Formula, Symmetry, Case, Functional, Remark, Result
ordered Mg0.5Zn0.5O, R-3m, -2.4% biaxial strain in the (0001) plane, optB88-vdW, -, strain-induced change in total energy 13.02 meV per atom; mean in-plane stress (negative in compression) -9.425 GPa
CoCu, Pmm2, -0.75% biaxial strain in the (001) plane, PET-OMat-S (machine-learned potential), -, strain-induced change in total energy 1.231 meV per atom; mean in-plane stress (negative in compression) -2.333 GPa
Sn2HfGeSi2N8, Cm, +0.8% uniaxial strain along [001], GGA-PBEsol, -, strain-induced change in total energy 0.708 meV per atom; applied uniaxial stress (σ > 0 for tension) 2.612 GPa
wurtzite zinc selenide, P6_3mc, -0.75% biaxial strain in the (0001) plane, PBE+D3(BJ), -, strain-induced change in total energy 1.056 meV per atom; mean in-plane stress (negative in compression) -0.986 GPa
MoSeTe, -, "sheet, +1.5% uniaxial strain in its plane, at right angles to a shortest lattice vector, other dimensions held", revPBE, -, "strain-induced change in total energy 1.925 meV per atom; σ2D (uniaxial, tensile positive) 1.305 N/m"
fluorite-type cobalt disilicide, -, +1.2% biaxial strain in the (001) plane, CHGNet 0.3.0 (machine-learned potential), -, strain-induced change in total energy 1.308 meV per atom; mean in-plane stress (negative in compression) 1.738 GPa
Li2AuP, P6_3/mmc, +2.4% biaxial strain in the (0001) plane, MACE-MPA-0 (machine-learned potential), -, strain-induced change in total energy 9.153 meV per atom; mean in-plane stress (negative in compression) 3.720 GPa
cobalt monoboride (CoB), Pnma, -3.6% uniaxial strain along [100], DFT-LDA, -, strain-induced change in total energy 10.56 meV per atom; applied uniaxial stress (σ > 0 for tension) -12.98 GPa
CoCu2Al, Immm, +1.5% biaxial strain in the (001) plane, EAM (force field), -, strain-induced change in total energy 3.610 meV per atom; mean in-plane stress (negative in compression) 2.910 GPa
RuFe2Pt, P4/mmm, "+1.6% uniaxial strain along [110], other dimensions held", PET-OMat-S (machine-learned potential), -, strain-induced change in total energy 3.023 meV per atom; applied uniaxial stress (σ > 0 for tension) 4.491 GPa
Mg2Zn3O5, R3m, -1.5% biaxial strain in the (11-20) plane, PET-MAD-S 1.6 (machine-learned potential), -, strain-induced change in total energy 3.788 meV per atom; mean in-plane stress (negative in compression) -3.350 GPa
HfGe2SiO8, Pm, -0.8% biaxial strain in the (001) plane, r2SCANh, doubtful: it includes the strain energy of another functional's geometry, strain-induced change in total energy -0.323 meV per atom
gallium phosphide (GaP), R-3m, +1.5% biaxial strain in the (0001) plane, GFN1-xTB (tight binding), -, strain-induced change in total energy 3.547 meV per atom; mean in-plane stress (negative in compression) 1.524 GPa
ordered Ga0.6Al0.4P, Cm, -3% uniaxial strain along [100], SevenNet-0 (machine-learned potential), -, strain-induced change in total energy 5.422 meV per atom; applied uniaxial stress (σ > 0 for tension) -2.816 GPa
BaMg2P2, P-3m1, +2.25% biaxial strain in the (0001) plane, PET-OMat-S+D3(BJ) (machine-learned potential), -, strain-induced change in total energy 8.591 meV per atom; mean in-plane stress (negative in compression) 2.390 GPa
Rb2CaHfSe4, C2/m, +3.6% uniaxial strain along [100], GGA-PBE, -, strain-induced change in total energy 6.060 meV per atom; applied uniaxial stress (σ > 0 for tension) 1.854 GPa
boron arsenide (BAs), P6_3/mmc, +3% biaxial strain in the (0001) plane, GFN1-xTB (tight binding), -, strain-induced change in total energy 47.51 meV per atom; mean in-plane stress (negative in compression) 13.57 GPa
CoNiAl2, P4/mmm, +2% biaxial strain in the (001) plane, PET-OMat-S (machine-learned potential), -, strain-induced change in total energy 2.807 meV per atom; mean in-plane stress (negative in compression) 2.144 GPa
zinc-blende gallium antimonide, F-43m, -1% biaxial strain in the (001) plane, SevenNet-l3i5 (machine-learned potential), -, strain-induced change in total energy 0.834 meV per atom; mean in-plane stress (negative in compression) -0.460 GPa
CaPbTi2O6, P4mm, +1.2% uniaxial strain along [110], DFT-LDA, -, strain-induced change in total energy 1.282 meV per atom; applied uniaxial stress (σ > 0 for tension) 2.996 GPa
Ru5Si3, Pbam, "+2.4% uniaxial strain along [001], other dimensions held", DFT-LDA, -, strain-induced change in total energy 10.37 meV per atom; applied uniaxial stress (σ > 0 for tension) 10.73 GPa
ordered Hf0.5Ti0.5O2, I-4m2, +1.5% biaxial strain in the (110) plane, RPBE, -, strain-induced change in total energy 3.333 meV per atom; mean in-plane stress (negative in compression) 2.672 GPa
SbGaSe2Te, C2/m, +2% biaxial strain in the (100) plane, PBE+D3(BJ), doubtful, strain-induced change in total energy 4.531 meV per atom
CsCu3S2, P-3m1, -1.5% uniaxial strain along [1-100], PET-MAD-S 1.6 (machine-learned potential), -, strain-induced change in total energy 0.220 meV per atom; applied uniaxial stress (σ > 0 for tension) -0.162 GPa